Simulation summary

Ca2RuGa3 (R-3m) by r²SCAN => (ρλ)_c 17.60 10⁻¹⁶ Ω m²
Li2SnI6 (R-3) by r2SCAN+D3(BJ) => lowest optical-branch frequency at the BZ center (negative for an imaginary mode) 50.95 1/cm